Calculated properties

crystal  symmetry  system  method  remark  result
tantalum phosphide  I4_1md  freestanding NW (wire axis ∥ [110], D = 0.65 nm), 10 atoms per repeat, as Ta5P5  r2SCAN  -  share of the bulk's bonds lost in the ideal cut (bonds of up to 3.03 Å) 33 %; share of undercoordinated atoms in the ideal cut 90 %
Sn2Au7Cs4  R-3m  -  r2SCAN  -  lattice constant a (hexagonal axes) 6.932 Å; lattice constant c (hexagonal axes) 29.615 Å
the gas-phase reaction In(OiPr) → InH + Me2CO  -  -  ωB97M(2)//ωB97M-V  not checked against measurements; the saddle lies below the separated products  activation enthalpy at 298 K (one step) 122.2 kJ/mol
isolated TiO2(100) slab of 4 cation planes built from the α-PbO2-like Pbcn phase  -  indexed on a 4.5 × 5.5 × 4.9 Å cell, bare  r2SCAN on r2SCAN+rVV10 geometries  not checked against measurements  surface energy (mean of both faces) 1.47 J/m2; magnitude of the difference between its faces' vacuum levels 0.00 eV
amorphous In-Ga-Zn oxide (In:Ga:Zn = 2:1:1)  -  Ga atom (bonded to 5 O at 1.84 to 2.23 Å), defect-free, quenched sample 1  r2SCAN  such values missed their lab check; a learned potential made the glass; the sign means little, as η is near 1  quadrupole coupling C_Q of ⁷¹Ga -25.6 MHz; field-gradient asymmetry η 0.90
H interstitial in amorphous In-Ga-Zn-O (In:Ga:Zn = 1:4:1)  -  174-atom sample no. 7, Fermi level at the conduction band minimum, against ½H2  DD-PBE0  a learned potential made the glass; the activation energy is too high, to judge by measurements  lowest formation energy plus long-range migration barrier (charge +1) 1.07 eV
Al3Ru2  I4/mmm  ruthenium atoms randomly occupying aluminum lattice sites, 12.0 per 100 lattice sites, or 20% of the Al sites  PBEsol  a cell changed shape, which a film might not allow  density 8.06 g/cm³; volume change from the perfect crystal with as many sites (uncertain by 0.5 points or more) 0.2 %
OH-terminated wurtzite ZnO(0001) (5.6 bridging OH nm⁻²)  -  band of the O-H stretch of OH bonded to three Zn (6 modes per cell), 1.1 nm² cell  r2SCAN+rVV10  such values missed their lab check in r2SCAN+rVV10; the slab has an unscreened polarization field  harmonic wavenumber (intensity-weighted mean) 3799 cm-1; anharmonic wavenumber (Morse estimate) 3608 cm-1; harmonic wavenumber with D in place of H 2766 cm-1
L12 zirconium trialuminide  Pm-3m  -  r2SCAN  not checked against measurements  product ρλ of resistivity and mean free path (constant mean free path) 9.72 ×10⁻¹⁶ Ω m²
gas-phase electron-impact dissociative ionization e + NiCl2(C2H4) → NiCl(C2H4)⁺ + Cl + 2e  -  -  ωB97M-V//ωB97X-D3(BJ)  not checked against measurements  thermochemical threshold energy at 0 K 11.29 eV
gas-phase fragmentation of the LaH2(NH2)⁻ anion to H⁻ and neutral LaH(NH2)  -  -  ωB97M-V//ωB97X-D3(BJ)  not checked against measurements  dissociation energy at 0 K 2.76 eV
aluminum nitride  P6_3mc  wurtzite structure, in compression along [2-1-10], other stresses relaxed  r2SCAN  past the first instability in r2SCAN  distance between the Al-N neighbours that the load stretches most (at 16% compressive strain) 1.855 Å; distance between the Al-N neighbours that the load stretches most (at 18% compressive strain) 1.849 Å; distance between the Al-N neighbours that the load stretches most (at 20% compressive strain) 1.844 Å; distance between the Al-N neighbours that the load stretches most (at 22% compressive strain) 1.837 Å; distance between the Al-N neighbours that the load stretches most (at 24% compressive strain) 1.832 Å; distance between the Al-N neighbours that the load stretches most (at 26% compressive strain) 1.824 Å
monoclinic HfO2(-111) hydroxylated to 2.3 OH/nm² at terminal sites and 2.3 OH/nm² at bridging sites  -  reaction HfCl4 → HfCl3* + Cl*, 1.31 nm² cell, gas at 10 Pa  transition-state theory on HSE06-D3(BJ)//r2SCAN+rVV10  r2SCAN+rVV10 missed its lab check on sticking probabilities; a higher saddle may lie on the way; other bonds change too  log10 of the rate constant of the reaction from the adsorbed state in s⁻¹ (250 °C) 8.8
θ-CuAl2 (101)[010] symmetric tilt grain boundary with Ag replacing Al  -  1.08 solute atoms per nm²  r2SCAN  a lower structure of the clean boundary exists  shortest Ag-Cu distance 2.61 Å; shortest Ag-Al distance 2.82 Å; expansion normal to the boundary, relative to the clean one 0.02 Å
gaseous Ru(allyl)2(cod)  -  name: bis(allyl)(1,5-cyclooctadiene)ruthenium  B2GP-PLYP-D3(BJ)//ωB97X-D3(BJ)  not checked against measurements  adiabatic ionization energy 7.10 eV
titanium nitride  Fm-3m  substitutional Na impurity at the Ti site (NaTi)  optB86b-vdW on r2SCAN geometries  not checked against measurements  solution energy (against bulk Na and bulk Ti) 3.19 eV
amorphous phase of InGaZnO4 (270 K/ps quench)  -  Zn atom (bonded to 4 O; 1.61 Å from the defect) at an O vacancy (charge +2; the missing O was bonded to 1 In, 1 Ga and 2 Zn; nearest metals Zn at 1.6 Å, In at 2.3 Å, Zn at 2.3 Å, Ga at 2.7 Å and In at 3.4 Å)  LAK on r2SCAN geometries  such values missed their lab check; a learned potential made the glass  quadrupole coupling C_Q of ⁶⁷Zn 20.6 MHz
the reaction CO* → C* + O* on Si-terminated PtSi(011) (axes b < a < c)  -  -  rev-vdW-DF2  this method missed its lab check; the surface itself rearranges; a much lower path may exist  activation barrier from the adsorbed reactant 2.24 eV; energy of the transition state relative to the gas-phase reactant 1.60 eV
surface reaction Hf(NH2)Cl4_ads → Hf(NH2)Cl3_ads + Cl_ads on HfN(100), Hf/N termination  -  -  RPBE//rev-vdW-DF2  this method puts whole depositions too far uphill; the program warned about an electronic state  reaction energy (each species adsorbed separately) -0.37 eV
gas-phase dissociative ionization e⁻ + AlMe2(CH2tBu) → AlMe2⁺ + CH2tBu + 2 e⁻  -  -  B2GP-PLYP-D3(BJ)//ωB97X-D3(BJ)  not checked against measurements  thermochemical threshold energy at 0 K 9.42 eV
aqueous acid–base equilibrium [Pd(OH)4(H2O)2] ⇌ H⁺ + [Pd(OH)5(H2O)]⁻  -  -  r2SCAN-D4/SMD//B3LYP-D4 with no outer waters and a literature proton hydration energy  the same calculation in ωB97M-V/SMD missed its lab check; the method's mean absolute error on like measurements is 4.0 log units  pKa at 25 °C 5.7
bare W(110) slab  -  reaction AlMe2(OiPr) → AlC4H10O* + CH3* (AlMe2(OiPr) = isopropoxodimethylaluminium) at a full inhibitor layer of (dimethylamino)trimethylsilane (bound by SiMe3(NMe2) → SiC5H14N* + ½ H2; 2.0 per nm²), less one molecule per cell,, 1.48 nm² cell  rev-vdW-DF2//r2SCAN+rVV10  not checked against measurements  reaction energy (from the separated reactants to the adsorbed products) -2.62 eV
Sr-site-substituted SrTiO3 in the perovskite structure (4 Ca per 8 f.u.)  -  one quasi-random cell, (001) film at -1% biaxial strain, space group Pm, pseudocubic axes a ≤ b  PBEsol  the same calculation in r2SCAN+rVV10 missed its lab check; the perovskite cell's tilts and polarity may come from its cation order; for one orientation of the dopants; the cell is polar, so this may be a frozen ferroelectric's response; r2SCAN+rVV10 missed a lab check of how strain shifts anatase's soft mode; omits the quantum motion that keeps real SrTiO3 non-polar  soft-mode frequency along a 89 cm-1; soft-mode frequency along b 40 cm-1; soft-mode frequency along c 110 cm-1; soft-mode share of the ionic permittivity along a 0.43; soft-mode share of the ionic permittivity along b 0.17; soft-mode share of the ionic permittivity along c 0.17
hafnium monosilicide  Pnma  (201) facet, outer planes as cut: Si/HfSi/Hf/Hf at depths of 0.0/0.6/1.2/1.4 Å, axes: 6.9 × 3.8 × 5.2 Å  optB88-vdW//rev-vdW-DF2  not checked against measurements  surface energy 2.32 J/m2